formula  symmetry  system  method  remark  energy of substitution [eV]
Mg2Cd3S4Te  I-4m2  Au substituting for Cd (next to 4 S), 1 in 15  HSE06  doubtful: the cell isn't fully relaxed  2.87
ScInSe₂  #160  arsenic-for-selenium substitution (site 1 of 2), 1 in 26  optB88-vdW  doubtful: it includes the strain energy of another functional's geometry  1.94
CuBC₄N₄ (copper(I) tetracyanoborate)  #215  cobalt-for-copper substitution, 1 in 4  PBEsol  -  0.89
ZnAl₅S₈  #216  phosphorus-for-sulfur substitution (next to 3 Al and 1 Zn), 1 in 32  WC  doubtful: it includes the strain energy of another functional's geometry  0.86
orthorhombic lead zirconium oxide  -  hafnium-for-zirconium substitution, 1 in 8  SevenNet-0 (machine-learned potential)  -  -0.71
L12 PtNi3  Pm-3m  Hf substituting for Ni, 1 in 24  r2SCAN  doubtful  -1.81
Ca₂In₅Ga  #139  lead-for-indium substitution (next to 4 Ca, 2 Ga and 6 In), 1 in 20  r2SCAN  -  0.09
In₄AlAs₃Sb₂  #1  hafnium-for-indium substitution (site 2 of 4), 1 in 12  MACE-MPA-0+D3(BJ) (machine-learned potential)  -  0.77
ScZn₂  #194  cadmium-for-zinc substitution (6-fold site), 1 in 24  AM05  doubtful: it includes the strain energy of another functional's geometry  0.37
MgZn7O8  R3m  Sn substituting for Zn (site 4 of 7), 1 in 21  r²SCAN+rVV10  -  1.89
Cu₃AlTe₄  #215  gallium-for-aluminum substitution, 1 in 4  HSE06  -  0.60
Ca₆As₃O₂  #69  germanium-for-arsenic substitution (8-fold site), 1 in 9  r2SCAN  -  2.46
MgInCl3  Pm-3m  Se substituting for Cl, 1 in 24  PBEsol  doubtful: the cell's symmetry or starting geometry may have kept it from a lower structure  2.61
h-gallium(II) telluride  -  tin-for-tellurium substitution, 1 in 16  BEEF-vdW  -  1.83
Au₂Ga₂Sn  #194  aluminum-for-gallium substitution, 1 in 12  r2SCAN  -  -0.34
thortveitite (Sc2Si2O7)  C2/m  Ti substituting for Si, 1 in 8  r2SCAN  -  -0.38